compound  space group  case  theory  result
Si7CGe6  R3, No. 146  substitutional aluminum impurity at the silicon site (site 2 of 3), site fraction 1/14  DFT-r2SCAN  ΔE_sub 0.13 eV
Hf4Se  I-42d, No. 122  (100) surface, film thickness 12.4 Å  DFT-PBEsol  electron work function 3.30 eV